Computed values

[HSE06] L21 NbRu2Al (remark: doubtful): computed band gap = 0.22 eV
[HSE06] monoclinic Ru6Cu2IrCo6 [Cm, monoclinic], +0.8% uniaxial strain along [001] (remark: not the ground state): computed band gap = 0.00 eV
[r2SCAN] ScHf3C2Te2 [P3m1]: computed band gap = 0.00 eV
[HSE06] tetragonal Yb4Bi2O [I4/mmm, tetragonal] (remark: 4f levels left out): computed band gap = 1.09 eV
[TM] cubic copper(I) tetracyanoborate [P-43m, cubic], +1% biaxial strain in the (110) plane: computed band gap = 3.26 eV
[DD-PBE0] BaNiO3 [P63mc], -1% biaxial strain in the (10-10) plane: computed band gap = 2.86 eV
[MS-B86bl] hexagonal TaNb2MoS8 [P-6m2, hexagonal], +1.5% uniaxial strain along [1-100]: computed band gap = 0.00 eV
[CAM-B3LYP] LuNi2TaO6 [R3]: computed band gap = 7.89 eV
[HSE06] Ag2CrS2F [P-3m1], spins up-up-down-down: computed band gap = 1.73 eV
[r2SCAN] orthorhombic Hg3ZnS2Se2 [Cmm2, orthorhombic] (remark: doubtful: the gap is so narrow that the bands may be crossed or inverted): computed band gap = 0.11 eV
[HSE12s] quaternary Heusler CrFeCoGe [F-43m], -1.6% biaxial strain in the (001) plane: computed band gap = 0.00 eV
[MS-PBEl] tetragonal NbRu2Al3 [P4/mmm, tetragonal]: computed band gap = 0.00 eV